DFT results

compound  symmetry  case  method  typical Au–Au nearest-neighbor distance [Å]  typical nearest-neighbor distance from Au to Al [Å]  typical Al–Al nearest-neighbor distance [Å]
AuAl2  Fm-3m  randomly placed Al atoms on Au sites, 5.8 per 100 lattice sites, or 17% of the Au sites  PBEsol  4.24  2.58  2.67